Calculated properties

* yttrium silver selenide YAgSe2 (space group P212121), (001) face, t_film = 6.8 Å: PET-OMat-S (machine-learned potential) surface energy 0.3 J/m²
* barium gold tin arsenide Ba2Au2SnAs (space group P-6m2): r2SCAN+SOC (remark: doubtful) density of states within about 0.4 eV of the Fermi level 0.430 states/eV per atom